Computed values

compound & symmetry & system & functional & remark & formation enthalpy [eV] \\
\hline
Al$_{3}$Mn$_{8}$Hf & No. 156 & neutral aluminum vacancy (next to 4 Al and 12 Mn), vs. pure elements, 36 atoms/cell & GGA-PBEsol & doubtful & 3.67 \\